DFT results

We ran r2SCAN+rVV10//rev-vdW-DF2 on CH<sub>3</sub>F on Al/Ru-terminated RuAl(110) (remark: the same calculation in rev-vdW-DF2 missed its lab check on binding energies; the slab's lower magnetic state isn't used) and found that its harmonic free energy of adsorption at 10 Pa and 200 °C is 0.64 eV, its harmonic free energy of adsorption at 10 Pa and 300 °C is 0.84 eV and its harmonic free energy of adsorption at 10 Pa and 400 °C is 1.03 eV. We ran r2SCAN+rVV10//rev-vdW-DF2 on AlH2(Me-amd) adsorbed on Al-terminated NiAl(100) (Me-amd: N,N'-dimethylacetamidinate) (remark: the same calculation in rev-vdW-DF2 missed its lab check) and found that its adsorption energy ΔE<sub>ads</sub> (exothermic negative) is -4.02 eV and its energy of formation from Al(s), CH<sub>4</sub>(g), NH<sub>3</sub>(g) and H<sub>2</sub>(g) is 0.74 eV. When SiBrCH<sub>3</sub>/ZrSi<sub>2</sub>(021) (c < a < b setting, Si-terminated) is calculated with optB88-vdW//rev-vdW-DF2 (remark: the same calculation in rev-vdW-DF2 missed its lab check), the E<sub>form</sub> using CH<sub>4</sub>, SiH<sub>4</sub>, HBr and H<sub>2</sub> gases as references is -1.54 eV. When a N vacancy paired with a Be-on-Al substitution in 2H-AlN (total magnetization (μB): 0 for q = +2, 1 for q = +1) is calculated with DFT-HSE06 (remark: such values missed their lab check), the Franck–Condon shift d<sub>FC</sub> in charge state +2, from the geometry of charge state +1 is 1.27 eV, the Huang–Rhys factor on the q = +2 potential energy surface, starting from the q = +1 structure is 35, the effective phonon energy at charge +2, +2/+1 configuration coordinate is 33 meV, the Franck–Condon shift d<sub>FC</sub> in charge state +1, from the geometry of charge state +2 is 1.34 eV, the Huang–Rhys factor on the q = +1 potential energy surface, starting from the q = +2 structure is 34 and the effective phonon energy at charge +1, +2/+1 configuration coordinate is 35 meV. When an added oxygen atom in amorphous ZrB<sub>2</sub> (averaged over cells, excluding ZPE) is calculated with PBEsol on rescaled r2SCAN geometries (remark: not checked against measurements; a most stable site has a host atom moved to another place, and a lower one may have been missed; a cell of the glass isn't fully settled; a learned potential made the glass), the solution energy per atom at the most stable site relative to triplet O<sub>2</sub> gas is -3.87 eV. We ran r2SCAN ΔSCF on r2SCAN+rVV10 geometries on a surface Zr atom (bonded to 6 O, and to N of the adsorbate; 1.0 Å below the adsorbate-free surface's top heavy atom) beside the adsorbed product of the step O-H* + Hf(NMe2)4 → O-Hf(NMe2)3* + HNMe2 on monoclinic ZrO<sub>2</sub>(001) hydroxylated to 7.5 bridged OH groups/nm² (adsorbed at an areal density of 0.93/nm²) (remark: its lab check passed, but had no case like this; the product may have lower forms; less sure for a transition metal in a compound) and found that its Zr 3d5/2 relative binding energy (substrate line set to zero) is -0.15 eV, its Zr 3d5/2 XPS shift due to initial-state effects, measured from the substrate's own peak is -0.16 eV and its final-state component of the Zr 3d5/2 CLS (referenced to the substrate line) is 0.01 eV. We ran transition-state theory on RPBE//r2SCAN+rVV10 on the reaction GeH3SiH3(g) + H* → SiH3* + GeH4(g) (exchange with a surface group; the molecule's Si atom gives one of its own H atoms to the leaving group, and takes the surface's) at a surface Ge atom on H-covered Ge(001)-2×1 (2.56 nm² cell) (remark: not checked against measurements; a higher saddle may lie on the way; a lower path may exist) and found that its log10(rate/s⁻¹) per free site from the gas at 1 Torr, 300 °C is -22.1, its log10(rate/s⁻¹) per free site from the gas at 1 Torr, 400 °C is -18.3 and its log10(rate/s⁻¹) per free site from the gas at 1 Torr, 500 °C is -15.5. When H<sub>2</sub>O<sub>2</sub> adsorbed at the hydroxylated (111) facet of bixbyite-structured In<sub>2</sub>O<sub>3</sub> bearing 3.4 bridging OH groups per nm² (molecular adsorption, coverage 0.56 nm⁻²) is calculated with r2SCAN+rVV10 (remark: not checked against measurements), the adsorbate binding energy E<sub>b</sub> (more negative = stronger binding) is -1.52 eV. When a C atom (in C4H10N; bonded to 2 H, N and C; one of 2 alike) of the adsorbed product of the step SiH2(NEt2)2 → SiH2(NEt2)* + NEt2* on clean TiN(100) (adsorbed at an areal density of 0.86/nm²) is calculated with r2SCAN ΔSCF on r2SCAN+rVV10 geometries (remark: its lab check passed, but had no case like this; the program warned about the relaxation's electronic state; the product may have lower forms; the hole is probably overscreened in this small cell), the C 1s core-level binding energy relative to E<sub>F</sub> (calibrated against one experimental peak) is 286.33 eV. When a Zn atom (bonded to 4 O at 1.88 to 2.12 Å) in a-GaZnO (Ga:Zn = 1:2) (quenched, defect-free, sample ID 3) is calculated with DFT-r2SCAN (remark: such values missed their lab check; a learned potential made the glass), the C_Q (e²qQ/h) of ⁶⁷Zn is 29.4 MHz and the asymmetry parameter η of the electric field gradient tensor is 0.55. We ran HSE06 on r2SCAN geometries on an extra Mo atom in ordinary-density amorphous SiO<sub>2</sub> built by bond switching (defect charge +1, ensemble average over cells) (remark: not checked against measurements; the glass is a bond-switching model) and found that its E<sub>m</sub> for migration 10 Å away from the lowest-energy site is 0.72 eV. We ran RPBE//rev-vdW-DF2 on MoN(PF3) adsorbed on Mo/N-terminated β-Mo2N(001) (remark: the same calculation in rev-vdW-DF2 missed its lab check; a ligand is bound by another atom than usual) and found that its formation energy with Mo(s), HF(g), PH<sub>3</sub>(g), NH<sub>3</sub>(g) and H<sub>2</sub>(g) as reference species is -0.04 eV.